Computed values

Task: estimate the DFT-PBEsol result for grain boundary diffusion of Mn along the Σ5 (210)[001] symmetric tilt grain boundary in fcc Rh (remark: the same calculation in r2SCAN missed its lab check).
Answer: segregation energy from its most stable site in bulk Rh (negative if bound) -0.15 eV